trigonal AgPdAl3 (space group P3m1, trigonal) was studied in r2SCAN+SOC (remark: doubtful: it includes the strain energy of another functional's geometry), where its energy of mixing ΔE_mix (reference states: Ag2Al3 and Pd2Al3, both in space group P-3m1) equals -38.40 meV per atom. Ag5PdAl9 (space group R3) was studied in TM (remark: doubtful: it includes the strain energy of another functional's geometry), where its energy of mixing ΔE_mix (reference states: Ag2Al3 and Pd2Al3, both in space group P-3m1) equals -13.50 meV per atom.